Relaxed structures from a DFT study of these cases:
- a regular As-As bond with added 2 F near the interface of Al2O3 on As-terminated In0.5Ga0.5As(001)
- a regular As-As bond near the interface of Al2O3 on As-terminated In0.5Ga0.5As(001)

They can include metastable forms and reference structures, such as a clean host or a free molecule. Learned potentials proposed many of the starting structures, and made any amorphous part.

A periodic cell (Al58As56F2Ga24H4In24O81, charge -1, net moment 1 μB), relaxed in r2SCAN:
249
Lattice="11.849 0 0 0 11.7451 0 -0.5169 -0.4714 31.2563" pbc="T T T"
As 4.127 4.6 0.086
As 8.112 1.937 0.325
As 10.554 4.779 0.346
As 0.941 0.808 0.397
As 0.645 6.375 0.466
As 6.646 6.452 0.631
As 3.361 9.358 0.618
As 10.965 10.85 0.564
In 5.803 2.852 1.518
Ga 8.785 0.055 1.731
In 5.617 8.642 1.672
In 11.789 8.574 1.747
In 11.579 2.833 1.76
Ga 2.68 5.629 1.83
Ga 8.745 5.709 1.787
Ga 2.656 11.345 1.811
H 5.932 5.91 1.85
As 4.13 1.293 2.977
As 7.39 10.125 3.018
As 10.003 7.287 3.227
As 1.437 4.106 3.298
As 7.361 4.16 3.258
As 4.062 7.156 3.305
As 10.106 1.349 3.362
As 1.361 10.004 3.439
In 5.744 11.583 4.503
In 11.62 5.706 4.612
Ga 2.845 2.672 4.668
In 5.703 5.644 4.681
Ga 8.646 8.698 4.668
Ga 8.647 2.727 4.77
Ga 2.757 8.558 4.822
In 11.634 11.541 4.804
As 7.295 7.186 6.12
As 4.187 10.127 6.114
As 7.27 1.228 6.161
As 1.461 1.266 6.177
As 4.143 4.156 6.176
As 10.041 4.257 6.152
As 1.338 7.104 6.208
As 9.995 10.086 6.216
In 11.674 2.775 7.584
Ga 2.741 5.636 7.601
Ga 8.671 5.736 7.597
In 5.736 8.652 7.624
Ga 2.817 11.545 7.627
Ga 8.648 11.555 7.642
In 5.732 2.721 7.662
In 11.616 8.606 7.665
As 10.054 1.296 9.041
As 4.11 7.135 9.034
As 4.142 1.26 9.145
As 1.396 4.217 9.106
As 7.321 4.255 9.082
As 10.008 7.159 9.138
As 1.416 10.089 9.083
As 7.316 10.106 9.133
Ga 8.716 2.782 10.502
Ga 2.763 8.577 10.526
In 11.656 11.585 10.524
Ga 2.768 2.758 10.556
In 5.684 5.702 10.553
In 11.611 5.662 10.566
Ga 8.673 8.659 10.602
In 5.755 11.567 10.633
As 1.369 1.34 12.005
As 7.37 1.379 12.022
As 1.36 7.137 12.004
As 7.274 7.177 12.026
As 4.162 10.005 11.998
As 10.078 10.143 12.038
As 4.119 4.211 12.058
As 10.058 4.161 12.055
Ga 2.782 -0.196 13.307
Ga 8.643 5.67 13.407
Ga 8.766 -0.042 13.481
Ga 2.667 5.64 13.482
In -0.19 8.633 13.5
In -0.18 2.753 13.612
In 5.793 2.817 13.555
In 5.734 8.608 13.61
As 4.133 1.219 14.781
As 1.414 10.225 14.825
As 3.991 7.082 14.942
As 9.959 7.119 14.855
As 7.408 10.254 14.882
As 1.38 4.22 15.138
As 7.312 4.391 15.064
As 10.117 1.312 15.163
Ga 2.844 8.838 16.27
Ga 8.776 8.761 16.302
In 5.625 -0.216 16.37
Ga 2.782 2.496 16.406
Ga 8.69 2.908 16.48
In 11.516 5.769 16.467
In 5.519 5.704 16.582
In -0.092 11.491 16.631
As 0.746 7.952 17.498
As 6.575 7.97 17.499
As 4.566 3.493 17.742
H 8.412 0.311 17.753
As 2.122 0.564 17.794
As 7.307 1.351 17.787
As 10.631 9.439 17.924
As 4.651 9.589 17.852
As 9.976 4.51 18.229
H 1.058 7.648 18.951
Al 3.02 3.976 19.417
O 9.626 -0.217 19.724
O 1.419 4.691 19.707
Al -0.153 3.772 19.826
O 6.889 5.93 19.798
Al 6.935 7.883 19.892
O 0.014 1.984 19.955
Al 8.64 5.741 19.963
Al 1.588 1.079 20.087
Al 7.475 1.777 20.219
O 6.954 9.661 20.166
O 4.559 0.392 20.309
O 8.789 7.521 20.369
Al 10.417 1.074 20.492
O 9.15 2.359 20.511
O 3.836 5.21 20.509
Al 8.355 10.702 20.511
O 2.763 2.527 20.629
O 6.112 2.844 20.699
Al 5.659 10.867 20.656
Al 4.52 2.008 20.752
Al 5.488 5.789 20.852
O 7.158 0.198 20.981
Al 2.151 5.894 20.994
O 5.481 7.558 21.072
O 1.17 -0.095 21.293
O 2.673 7.562 21.4
O 11.142 3.926 21.532
O 0.412 6.445 21.529
O 8.736 4.998 21.593
Al 9.863 8.275 21.64
O -0.288 8.924 21.844
O 9.147 9.899 21.87
Al 9.344 3.366 21.995
Al 4.182 8.349 22.022
O 4.753 10.077 22.025
O 10.526 0.75 22.262
O 1.998 4.807 22.441
O 6.237 5.18 22.38
Al 1.109 7.879 22.381
Al 0.661 10.432 22.383
O 4.43 2.706 22.482
Al 6.188 3.387 22.466
O 7.797 2.587 22.623
Al 0.193 5.044 22.559
Al 2.727 3.251 22.716
Al 7.917 5.934 22.926
O 9.28 7.207 22.958
O 1.942 9.423 23.045
Al 9.736 10.866 23.233
Al 11.43 1.868 23.312
O 1.249 2.473 23.255
O 10.117 3.023 23.627
Al 4.796 11.02 23.598
O 4.152 7.75 23.729
O 5.891 0.796 23.765
O 11.417 10.751 23.831
O 8.472 0.068 23.992
Al 7.477 1.532 24.015
O 1.297 7.261 24.046
O 3.54 0.57 24.12
O 11.439 5.212 24.223
O 7.107 7.103 24.223
O 6.141 3.205 24.317
Al 4.641 2.003 24.442
O 8.331 4.879 24.369
O 6.131 10.048 24.375
Al 2.611 8.567 24.549
O 9.045 9.489 24.521
O 3.231 3.357 24.574
Al 8.819 7.761 24.6
Al 5.426 7.202 24.828
Al 9.991 4.323 24.856
O 3.768 10.018 24.86
O 0.012 1.431 24.978
Al 7.705 10.507 24.962
Al 1.531 2.462 25.162
Al 6.753 4.632 25.201
O 5.185 5.488 25.329
Al 0.897 5.973 25.267
Al -0.124 -0.242 25.401
Al 3.021 -0.234 25.678
O 7.876 1.692 25.803
Al 3.645 4.626 25.812
O 2.578 5.961 25.877
O 9.618 6.981 25.889
Al 5.315 9.896 26.014
O 1.365 10.827 25.982
O 0.936 3.839 26.091
O 2.454 1.386 26.259
O 4.906 2.128 26.276
O 5.376 8.133 26.345
O 2.253 8.499 26.291
O 9.912 3.455 26.381
O 10.317 0.094 26.46
Al 9.492 1.705 26.615
O 7.086 10.352 26.594
Al 6.553 2.376 26.791
O 6.953 4.104 26.836
O 0.374 6.731 26.773
O 4.41 11.189 26.895
Al 10.693 7.565 27.115
O 11.17 9.292 27.119
Al 1.141 9.579 27.308
O 3.19 3.857 27.419
Al 2.175 7.03 27.414
Al 3.465 2.067 27.572
Al 1.196 3.744 27.868
Al 10.567 10.797 27.925
Al 5.256 7.633 28.097
Al 9.752 3.795 28.221
O 3.841 6.589 28.187
Al 7.667 10.052 28.248
O 8.46 8.538 28.256
O 6.811 1.889 28.405
O 9.332 2.035 28.362
O 0.375 11.106 28.431
Al 6.855 4.867 28.537
O 8.651 5.13 28.539
O 1.74 2.103 28.596
O -0.425 4.165 28.596
O 6.632 6.631 28.573
O 1.763 8.488 28.627
O 1.691 5.429 28.655
O 10.526 6.902 28.748
O 9.016 11.177 28.658
Al 4.746 11.304 28.679
O 5.197 4.157 28.797
O 4.677 9.185 28.786
O 4.426 1.417 28.95
Al 3.588 4.972 28.927
Al 8.62 6.949 29.008
O 6.517 11.137 29.073
Al 7.968 0.825 29.23
O 2.934 11.088 29.196
Al 1.477 0.45 29.3
Al -0.029 5.789 29.293
Al 5.669 2.602 29.621
Al 3.046 9.306 29.566
F 7.117 3.765 30.011
H 10.182 10.014 30.382
F 8.56 7.14 30.684

A periodic cell (Al58As56F2Ga24H4In24O81, charge -1, net moment 1 μB), relaxed in r2SCAN:
249
Lattice="11.849 0 0 0 11.7451 0 -0.5169 -0.4714 31.2563" pbc="T T T"
As 4.271 4.61 0.095
As 8.264 1.904 0.297
H 5.369 5.647 0.265
As 8.028 7.219 0.268
As 1.091 0.726 0.427
As 10.758 4.707 0.422
As 0.798 6.354 0.491
As 3.617 9.287 0.558
As 11.094 10.809 0.591
In 5.994 8.579 1.383
In 6.037 2.711 1.536
Ga 8.939 0.042 1.715
In 11.781 2.751 1.799
In 0.102 8.545 1.783
Ga 2.875 11.272 1.769
Ga 2.802 5.607 1.871
Ga 9.048 5.702 1.877
As 4.294 1.253 2.974
As 7.562 10.086 2.986
As 4.353 7.138 3.123
As 7.491 4.235 3.169
As 1.604 4.067 3.328
As 10.242 7.273 3.339
As 10.245 1.328 3.366
As 1.565 9.987 3.41
In 5.927 11.545 4.484
Ga 3.03 2.646 4.679
Ga 8.804 2.788 4.707
In -0.009 5.676 4.684
In 5.854 5.657 4.653
Ga 3.032 8.537 4.709
Ga 8.803 8.697 4.678
In -0.042 11.523 4.782
As 7.433 1.259 6.101
As 7.439 7.183 6.111
As 4.359 10.114 6.092
As 1.614 1.253 6.165
As 4.316 4.156 6.159
As 10.188 4.254 6.154
As 1.593 7.125 6.161
As 10.161 10.085 6.204
In 5.886 2.705 7.646
In -0.037 2.751 7.577
Ga 2.913 5.633 7.593
Ga 8.806 5.735 7.591
In -0.048 8.588 7.619
In 5.882 8.64 7.623
Ga 2.961 11.523 7.608
Ga 8.8 11.578 7.604
As 10.181 1.296 9.037
As 4.252 7.135 9.038
As 4.271 1.256 9.117
As 1.527 4.222 9.075
As 7.449 4.255 9.069
As 10.158 7.167 9.098
As 1.55 10.086 9.069
As 7.455 10.127 9.097
Ga 2.88 2.753 10.532
Ga 8.829 2.78 10.496
In -0.124 5.649 10.545
Ga 2.882 8.572 10.519
In -0.076 11.57 10.516
In 5.806 5.689 10.556
Ga 8.802 8.668 10.566
In 5.873 11.561 10.614
As 1.466 1.349 11.986
As 7.465 1.384 12.008
As 4.214 4.206 12.042
As 10.157 4.168 12.041
As 1.458 7.136 11.981
As 7.392 7.19 11.998
As 4.268 10.013 11.982
As 10.175 10.147 12.027
Ga 2.871 -0.192 13.29
Ga 8.729 5.671 13.399
Ga 8.846 -0.04 13.473
In 5.872 2.807 13.549
Ga 2.746 5.632 13.464
In -0.108 8.617 13.481
In -0.104 2.748 13.604
In 5.831 8.606 13.59
As 4.199 1.225 14.777
As 10.032 7.123 14.848
As 1.478 10.231 14.787
As 4.066 7.088 14.903
As 7.48 10.261 14.874
As 7.37 4.4 15.05
As 1.438 4.229 15.127
As 10.167 1.327 15.156
Ga 2.901 8.839 16.224
Ga 8.838 8.764 16.298
In 5.685 -0.215 16.364
Ga 2.827 2.5 16.397
Ga 8.725 2.92 16.492
In 11.561 5.765 16.479
In 5.558 5.708 16.57
In -0.047 11.487 16.595
As 0.804 7.958 17.475
As 6.621 7.975 17.486
H 8.441 0.336 17.794
As 2.139 0.569 17.772
As 7.327 1.368 17.799
As 4.563 3.536 17.751
As 4.682 9.585 17.815
As 10.688 9.445 17.911
As 9.958 4.54 18.228
H 1.141 7.682 18.928
Al 2.974 3.985 19.412
O 1.368 4.699 19.718
O 9.611 -0.242 19.768
O 6.827 5.94 19.806
O -0.05 2.002 19.926
Al -0.207 3.787 19.854
Al 6.883 7.891 19.895
Al 1.519 1.094 20.042
Al 8.58 5.739 19.961
Al 7.427 1.782 20.246
O 6.908 9.668 20.184
O 4.526 0.376 20.327
O 8.737 7.518 20.369
Al 10.379 1.078 20.525
O 9.098 2.364 20.534
O 2.712 2.509 20.549
O 3.773 5.221 20.511
Al 8.319 10.701 20.541
O 6.044 2.816 20.727
Al 5.636 10.877 20.713
Al 4.441 1.989 20.779
Al 5.42 5.797 20.854
O 7.132 0.201 21.012
Al 2.088 5.895 21.004
O 5.412 7.57 21.072
O 1.053 -0.079 21.237
O 2.6 7.576 21.383
O 11.097 3.929 21.564
O 8.669 4.985 21.584
O 0.35 6.444 21.558
Al 9.788 8.257 21.653
O 11.477 8.933 21.802
O 9.056 9.87 21.915
Al 9.286 3.363 22.033
Al 4.104 8.371 22.014
O 4.727 10.081 22.071
O 10.458 0.796 22.293
Al 1.036 7.922 22.341
Al 0.551 10.46 22.347
O 6.165 5.17 22.375
O 4.324 2.721 22.484
Al 6.115 3.368 22.483
O 1.951 4.83 22.468
Al 0.145 5.046 22.607
O 7.739 2.574 22.663
Al 2.652 3.281 22.805
Al 7.834 5.915 22.91
O 9.178 7.196 22.97
O 1.877 9.483 22.984
Al 11.341 1.906 23.339
O 1.163 2.499 23.286
Al 9.613 10.762 23.325
Al 4.739 11.036 23.644
O 5.813 0.824 23.735
O 10.061 3.089 23.679
O 4.034 7.771 23.713
O 11.313 10.694 23.826
Al 7.413 1.489 24.035
O 1.144 7.411 24.048
O 8.394 0.011 24.09
O 3.475 0.586 24.148
O 6.028 3.234 24.316
O 11.386 5.267 24.267
O 6.997 7.06 24.257
O 8.231 4.882 24.353
Al 4.575 2.017 24.47
Al 2.506 8.646 24.535
O 6.061 10.113 24.48
O 3.132 3.349 24.612
Al 8.737 7.681 24.644
O 8.956 9.419 24.585
Al 5.295 7.204 24.807
Al 9.902 4.419 24.911
O 3.683 10.025 24.875
O -0.073 1.37 24.962
Al 7.647 10.447 25.115
Al 1.421 2.41 25.206
Al 6.616 4.691 25.157
O 5.004 5.501 25.295
Al 0.66 6.253 25.304
Al -0.227 -0.292 25.394
Al 2.945 -0.231 25.69
O 7.77 1.687 25.832
Al 3.454 4.678 25.787
O 2.32 5.955 25.894
O 9.616 6.852 25.864
O 1.283 10.812 25.963
Al 5.234 9.875 26.095
O 0.766 3.673 26.181
O 2.376 1.362 26.302
O 4.85 2.129 26.299
O 5.237 8.099 26.32
O 2.148 8.493 26.284
O 10.209 0.081 26.447
O 9.784 3.477 26.4
Al 9.421 1.709 26.578
O 7.027 10.126 26.722
Al 6.482 2.446 26.819
O 6.857 4.179 26.788
O 0.187 6.839 26.909
O 4.349 11.24 26.873
O 11.082 9.334 27.139
Al 10.366 7.66 27.294
Al 1.033 9.575 27.295
O 3.091 3.876 27.387
Al 2.027 7.061 27.445
Al 3.407 2.099 27.557
Al 1.076 3.695 27.895
Al 10.491 10.837 27.943
O 8.72 8.363 28.022
Al 5.16 7.654 28.07
Al 9.659 3.749 28.229
O 3.719 6.628 28.189
O 9.281 1.966 28.334
Al 7.632 9.87 28.426
O 0.308 11.164 28.425
O 6.797 2.142 28.489
Al 6.75 4.866 28.502
O 6.565 6.645 28.49
Al 4.71 -0.354 28.638
O 11.32 4.123 28.647
O 8.533 5.049 28.624
O 1.688 8.546 28.644
O 1.708 2.13 28.661
O 5.087 4.236 28.729
O 1.597 5.392 28.675
O 4.597 9.244 28.655
O 8.952 11.086 28.729
O 6.469 -0.406 28.911
O 4.378 1.493 28.946
Al 3.463 4.991 28.854
O 10.393 6.82 28.937
Al 8.462 6.899 29.053
Al 7.852 0.806 29.158
O 2.909 11.139 29.192
Al 1.441 0.463 29.291
Al -0.113 5.739 29.33
Al 3.021 9.355 29.508
Al 5.537 2.726 29.643
F 7.073 9.002 29.792
F 6.833 3.938 30.22
H 10.313 10.004 30.402

A periodic cell (Al58As56F2Ga24H4In24O81), relaxed in r2SCAN:
249
Lattice="11.849 0 0 0 11.7451 0 -0.5169 -0.4714 31.2563" pbc="T T T"
As 3.854 4.682 0.004
As 1.144 0.809 0.438
As 8.688 1.863 0.399
As 10.618 4.723 0.436
H 5.301 5.009 0.402
As 0.63 6.382 0.448
As 7.24 6.506 0.404
As 3.6 9.293 0.613
As 11.239 10.805 0.61
In 5.909 8.528 1.623
Ga 9.209 0.002 1.84
In 11.724 2.797 1.824
Ga 2.696 5.723 1.814
In 0.124 8.545 1.821
Ga 2.911 11.303 1.799
In 6.548 2.268 1.895
Ga 8.949 5.674 1.997
As 4.359 1.234 3.044
As 7.613 10.102 3.018
As 4.268 7.108 3.237
As 1.598 4.116 3.312
As 10.213 7.28 3.347
As 7.532 4.192 3.383
As 1.577 10.008 3.448
As 10.35 1.349 3.53
In 5.933 11.492 4.578
Ga 3.038 2.685 4.684
In -0.027 5.671 4.704
Ga 8.806 8.696 4.727
In 5.813 5.642 4.753
Ga 3 8.555 4.803
Ga 8.87 2.76 4.891
In 0.014 11.498 4.911
As 7.442 1.219 6.188
As 1.67 1.273 6.22
As 4.294 4.139 6.237
As 1.559 7.118 6.213
As 7.444 7.176 6.157
As 4.365 10.089 6.181
As 10.236 4.271 6.262
As 10.165 10.066 6.27
Ga 2.893 5.635 7.65
In 0.004 2.742 7.65
In 5.89 2.688 7.706
Ga 8.811 5.74 7.659
In -0.054 8.577 7.694
In 5.896 8.615 7.696
Ga 2.991 11.539 7.677
Ga 8.812 11.552 7.682
As 10.196 1.291 9.086
As 7.451 4.25 9.117
As 4.248 7.123 9.09
As 1.561 10.088 9.113
As 4.29 1.254 9.198
As 1.54 4.222 9.151
As 10.156 7.163 9.172
As 7.461 10.111 9.166
Ga 8.839 2.777 10.539
Ga 2.896 2.754 10.598
In -0.122 5.644 10.606
In 5.807 5.679 10.601
Ga 2.887 8.572 10.565
Ga 8.808 8.663 10.635
In -0.067 11.564 10.561
In 5.886 11.548 10.681
As 1.473 1.342 12.029
As 1.464 7.138 12.03
As 7.388 7.183 12.043
As 4.272 10.001 12.037
As 7.479 1.381 12.055
As 4.222 4.211 12.101
As 10.159 4.162 12.093
As 10.189 10.146 12.078
Ga 2.87 -0.201 13.329
Ga 8.732 5.676 13.435
Ga 8.862 -0.041 13.513
Ga 2.752 5.638 13.512
In -0.095 8.62 13.531
In -0.091 2.741 13.639
In 5.882 2.805 13.585
In 5.833 8.589 13.639
As 4.197 1.225 14.801
As 1.491 10.229 14.846
As 10.038 7.126 14.885
As 7.493 10.249 14.9
As 4.066 7.083 14.969
As 7.373 4.404 15.078
As 10.187 1.322 15.191
As 1.447 4.224 15.164
Ga 2.899 8.832 16.291
Ga 8.854 8.766 16.335
In 5.688 -0.226 16.358
Ga 2.823 2.487 16.42
Ga 8.742 2.926 16.486
In 11.574 5.765 16.498
In 5.572 5.692 16.613
In -0.04 11.483 16.644
As 0.809 7.948 17.524
As 6.626 7.971 17.5
H 8.436 0.334 17.759
As 2.156 0.568 17.815
As 7.33 1.371 17.753
As 4.569 3.491 17.793
As 4.708 9.601 17.861
As 10.699 9.438 17.962
As 9.957 4.539 18.229
H 1.141 7.661 18.975
Al 2.962 3.987 19.408
O 9.574 -0.244 19.719
O 1.358 4.691 19.7
Al -0.211 3.764 19.825
O 6.841 5.921 19.807
O -0.049 1.976 19.927
Al 6.886 7.875 19.895
Al 8.595 5.743 19.962
Al 1.532 1.082 20.08
Al 7.417 1.776 20.174
O 6.901 9.645 20.174
O 4.48 0.407 20.297
O 8.731 7.518 20.389
Al 10.355 1.066 20.467
O 9.088 2.355 20.492
O 3.767 5.212 20.517
Al 8.285 10.702 20.506
O 2.687 2.546 20.65
Al 5.575 10.855 20.578
Al 4.464 2.029 20.708
O 6.07 2.847 20.677
Al 5.427 5.783 20.844
O 7.079 0.2 20.925
Al 2.072 5.894 20.984
O 5.407 7.55 21.048
O 1.082 -0.077 21.288
O 2.58 7.57 21.361
O 11.091 3.892 21.542
O 0.323 6.44 21.52
O 8.695 4.998 21.595
Al 9.787 8.289 21.651
O 11.478 8.936 21.823
O 9.064 9.913 21.883
Al 9.275 3.352 21.98
Al 4.096 8.353 21.969
O 4.673 10.073 21.969
O 10.438 0.76 22.246
Al 1.021 7.891 22.342
Al 6.135 3.379 22.431
O 1.921 4.816 22.44
O 6.184 5.176 22.375
Al 0.571 10.441 22.365
O 4.374 2.717 22.456
O 7.74 2.584 22.623
Al 0.117 5.044 22.557
Al 2.657 3.245 22.652
Al 7.863 5.941 22.911
O 9.229 7.212 22.98
O 1.852 9.43 23.013
O 1.175 2.482 23.23
Al 9.653 10.904 23.225
Al 11.352 1.883 23.274
Al 4.724 11.028 23.527
O 10.035 3.026 23.626
O 5.82 0.793 23.729
O 4.05 7.745 23.673
O 11.334 10.766 23.819
O 8.409 0.108 24.027
Al 7.38 1.556 24.032
O 1.195 7.286 24.02
O 3.466 0.57 24.056
O 11.352 5.216 24.232
O 7.024 7.121 24.173
O 6.077 3.185 24.282
O 6.06 10.064 24.329
Al 4.569 2.001 24.392
O 8.249 4.894 24.378
Al 2.52 8.576 24.511
O 8.963 9.512 24.521
O 3.158 3.364 24.551
Al 8.715 7.788 24.595
Al 5.338 7.205 24.743
Al 9.902 4.311 24.846
O 3.681 10.013 24.784
O -0.09 1.457 24.95
Al 7.622 10.527 24.953
Al 1.438 2.482 25.106
Al 6.643 4.621 25.137
Al 0.793 6.03 25.241
O 5.092 5.5 25.265
Al -0.206 -0.214 25.38
Al 2.929 -0.246 25.597
Al 3.551 4.658 25.766
O 7.752 1.676 25.869
O 2.466 5.977 25.86
Al 5.22 9.894 25.935
O 9.433 7.045 25.959
O 1.272 10.831 25.964
O 0.886 3.825 26.105
O 2.348 1.378 26.165
O 4.85 2.094 26.234
O 5.263 8.137 26.255
O 2.157 8.511 26.268
O 9.79 3.471 26.393
O 10.25 0.109 26.462
Al 9.401 1.698 26.605
O 6.986 10.324 26.579
O 6.782 4.108 26.792
O 0.251 6.756 26.761
O 4.307 11.166 26.81
Al 6.45 2.356 26.879
Al 10.584 7.589 27.125
O 11.08 9.301 27.183
Al 1.065 9.602 27.31
Al 3.335 2.104 27.417
O 3.273 3.914 27.418
Al 2.078 7.043 27.389
Al 1.052 3.755 27.868
Al 10.493 10.835 27.944
Al 5.16 7.681 27.989
Al 9.625 3.771 28.242
O 3.766 6.621 28.157
O 9.221 2.025 28.348
Al 7.56 10.118 28.251
Al 6.691 4.919 28.38
O 6.561 6.666 28.386
O 8.307 8.592 28.407
O 0.309 11.147 28.43
O 1.651 2.141 28.524
O 6.725 2.126 28.612
O 11.289 4.176 28.602
O 1.572 5.435 28.588
O 1.699 8.493 28.622
Al 4.631 11.273 28.577
O 4.248 1.367 28.715
O 8.431 5.003 28.706
O 10.328 6.844 28.731
O 4.636 9.228 28.706
O 8.928 11.207 28.653
Al 8.448 6.936 28.941
Al 3.484 5.045 28.962
O 6.416 11.28 29.008
O 5.232 4.214 29.067
O 2.863 11.058 29.164
Al 1.447 0.475 29.272
Al 7.896 0.875 29.289
Al -0.141 5.796 29.289
Al 5.259 2.506 29.571
Al 3.007 9.288 29.554
H 10.248 10.138 30.446
F 8.232 7.06 30.686
F 5.157 1.82 31.102
